Within DFT (PBEsol), an Ag_{Pt} center (site 3 of 4) in ordered PtSi0.25Ge0.75 (Pm) (12.5% Ag-doped) is found to have a density of states within about 0.4 eV of the Fermi energy of 0.291 states/eV per atom.
L10 AuPd (P4/mmm) was studied in WC (remark: doubtful), where its density of states within about 0.4 eV of the Fermi energy equals 0.757 states/eV per atom.
Within DFT (PBE), Mg3Li2As2Se (P4/mmm) is found to have a density of states within about 0.4 eV of the Fermi energy of 0.195 states/eV per atom.
V2Te3 (R-3) was studied in DFT (PBE), where its density of states within about 0.4 eV of the Fermi energy equals 0.877 states/eV per atom, its degree of spin polarisation around E_F equals 78.55 % and its maximum local spin moment equals 2.050 μB.
Within DFT (r2SCAN), a neutral N_{C} center in Nb2CN (Imm2) (simulation box of 32 atoms) is found to have a density of states within about 0.4 eV of the Fermi energy of 0.449 states/eV per atom.
NbHfC2 (R-3m) was studied in DFT (PBE), where its density of states within about 0.4 eV of the Fermi energy equals 0.308 states/eV per atom.
hP12-WB2 (P63/mmc) was studied in DFT (PBEsol), where its density of states within about 0.4 eV of the Fermi energy equals 0.270 states/eV per atom.
A neutral v_{Si} center (site 5 of 5) in W2NbGeSi5 (Cm) (simulation box of 27 atoms) was studied in DFT (r2SCAN), where its density of states within about 0.4 eV of the Fermi energy equals 0.330 states/eV per atom.
An isolated sheet of Sn2GeTe5Se was studied in DFT-LDA, where its density of states within about 0.4 eV of the Fermi energy equals 0.489 states/eV per atom and its mixing energy relative to isostructural Sn2GeSe6 and Sn2GeTe6 sheets equals 16.83 meV/atom.
Within revTPSS, Hf3ScN (Cmcm) (remark: doubtful: the average over energy may be far from the value at the Fermi level itself, and can even change the other way) is found to have a density of states within about 0.4 eV of the Fermi energy of 0.632 states/eV per atom.
Within DFT (PBE), Cl substituting for B in ZrTaB2 (R-3m) (25% Cl) is found to have a density of states within about 0.4 eV of the Fermi energy of 0.487 states/eV per atom.
A Zn_{Al} center in Al2Li3 (R-3m) (7.14% Zn-doped) was studied in PW91, where its density of states within about 0.4 eV of the Fermi energy equals 0.205 states/eV per atom.
Within DFT (r2SCAN), a neutral v_{Al} center in Al2PtLi (Fm-3m) (simulation box of 32 atoms) is found to have a density of states within about 0.4 eV of the Fermi energy of 0.269 states/eV per atom.
Within AM05, a neutral Ti_{Zr} center in ZrTiCrN3 (P3m1) (simulation box of 24 atoms) is found to have a density of states within about 0.4 eV of the Fermi energy of 0.443 states/eV per atom, a degree of spin polarisation around E_F of 6.89 %, a total spin magnetic moment of the cell of 8.561 μB and a maximum local spin moment of 2.215 μB.
Within DFT (PBEsol), P substituting for B in LaRh3B (Pm-3m) (1 in 8) (remark: doubtful) is found to have a density of states within about 0.4 eV of the Fermi energy of 0.455 states/eV per atom.
Within vdW-DF, ZnMn2Se4 (Fd-3m) is found to have a density of states within about 0.4 eV of the Fermi energy of 0.490 states/eV per atom, a degree of spin polarisation around E_F of 40.21 % and a maximum local spin moment of 3.694 μB.